DFT results

DFT-PBEsol gives the C54 TiSi2 (101) twin boundary with Co substituting for Si (1.24 solute atoms per nm², with a the shortest axis and c the longest) (remark: not checked against measurements) an E_seg (best site, relative to the matching site in bulk TiSi2, negative if bound) of -1.02 eV.